Calculated properties

amorphous InGaZnO4 (cooled at 270 K/ps), Zn atom (neighbours O at 2.01, 2.01, 2.06 and 2.06 Å; H at 2.02 Å; nearest metal Ga at 2.83 Å; 1.8 Å from the defect) at an O vacancy holding one H (charge 0; as H on metal; the missing O was bonded to 2 In, 1 Ga and 1 Zn; nearest metals Ga at 1.8 Å, Zn at 1.8 Å, In at 2.3 Å, In at 3.5 Å and In at 3.6 Å) / LAK on r2SCAN geometries (remark: not checked against measurements; a learned potential made the glass; the isotropic part lacks core polarization; this form is never the stable one in HSE06) / isotropic ⁶⁷Zn hyperfine coupling constant 6.8 MHz / ⁶⁷Zn hyperfine principal value (smallest in magnitude) 5.4 MHz / intermediate-magnitude principal value of the ⁶⁷Zn hyperfine tensor 6.4 MHz / largest-magnitude ⁶⁷Zn A-tensor principal component 8.5 MHz
amorphous In-Ga-Zn oxide (In:Ga:Zn = 1:3:6), Zn atom (neighbours O at 1.89 and 1.90 Å; H at 1.73 Å; nearest metal Zn at 2.83 Å; 1.73 Å from the defect) with the most spin in its sphere at an O vacancy holding one H (charge 0; as H on metal; the missing O was bonded to 1 Ga and 3 Zn; nearest metals Zn at 1.8 Å, Ga at 1.9 Å, Zn at 2.2 Å, Zn at 2.7 Å and Zn at 3.5 Å) / HSE06 on r2SCAN geometries (remark: not checked against measurements; a learned potential made the glass; it may ionize in a larger cell; the isotropic part lacks core polarization; this form is never the stable one in HSE06) / isotropic ⁶⁷Zn hyperfine coupling constant 270 MHz / ⁶⁷Zn hyperfine principal value (smallest in magnitude) 258 MHz / intermediate-magnitude principal value of the ⁶⁷Zn hyperfine tensor 260 MHz / largest-magnitude ⁶⁷Zn A-tensor principal component 292 MHz
amorphous Ga-Zn mixed oxide with a molar Ga-to-Zn ratio of 1:5, Zn atom (neighbours O at 1.92, 1.96, 1.99 and 2.10 Å; nearest metal Zn at 2.79 Å; 4.49 Å from the defect) at an O vacancy (charge +1; the missing O was bonded to 1 Ga and 3 Zn; nearest metals Ga at 1.5 Å, Zn at 1.9 Å, Zn at 2.2 Å, Zn at 2.3 Å and Zn at 3.4 Å) / HSE06 on r2SCAN geometries (remark: not checked against measurements; a learned potential made the glass; the isotropic part lacks core polarization; this form is never the stable one in HSE06) / isotropic ⁶⁷Zn hyperfine coupling constant 7.9 MHz / ⁶⁷Zn hyperfine principal value (smallest in magnitude) 6.9 MHz / intermediate-magnitude principal value of the ⁶⁷Zn hyperfine tensor 7.1 MHz / largest-magnitude ⁶⁷Zn A-tensor principal component 9.6 MHz
a-InGaZnO (In:Ga:Zn = 1:1:4), Zn atom (neighbours O at 1.90, 1.95, 2.02 and 2.41 Å; nearest metal Zn at 2.74 Å; 3.15 Å from the defect) at an O vacancy holding one H (charge 0; as H on metal; the missing O was bonded to 4 Zn; nearest metals Zn at 1.5 Å, Zn at 2.3 Å, Zn at 2.9 Å, Zn at 3.1 Å and Zn at 3.2 Å) / r2SCAN (remark: not checked against measurements; a learned potential made the glass; it may ionize in a larger cell; the isotropic part lacks core polarization; this form is never the stable one in HSE06) / isotropic ⁶⁷Zn hyperfine coupling constant 32.4 MHz / ⁶⁷Zn hyperfine principal value (smallest in magnitude) 28.1 MHz / intermediate-magnitude principal value of the ⁶⁷Zn hyperfine tensor 32.8 MHz / largest-magnitude ⁶⁷Zn A-tensor principal component 36.1 MHz
amorphous Ga-Zn oxide (Ga:Zn = 1:2), Zn atom (neighbours O at 1.89, 1.95 and 1.96 Å; nearest metal Ga at 2.94 Å; 3.89 Å from the defect) at an O vacancy (charge +1; the missing O was bonded to 1 Ga and 3 Zn; nearest metals Ga at 1.9 Å, Zn at 2.2 Å, Zn at 2.3 Å, Zn at 2.5 Å and Zn at 3.5 Å) / r2SCAN (remark: not checked against measurements; a learned potential made the glass; it may ionize in a larger cell; the isotropic part lacks core polarization; this form is never the stable one in HSE06) / isotropic ⁶⁷Zn hyperfine coupling constant 27.6 MHz / ⁶⁷Zn hyperfine principal value (smallest in magnitude) 27.0 MHz / intermediate-magnitude principal value of the ⁶⁷Zn hyperfine tensor 27.3 MHz / largest-magnitude ⁶⁷Zn A-tensor principal component 28.5 MHz